DFT results

| formula | case | theory | remark | change in the cation's energy on relaxing from the neutral's geometry [eV] | change in the anion's energy on relaxing from the neutral's geometry [eV] |
|---|---|---|---|---|---|
| gaseous TaI3 | name: tantalum triiodide | ωB97M-V//ωB97X-D3(BJ) | a ground state's spin is unsure | -0.12 | -0.23 |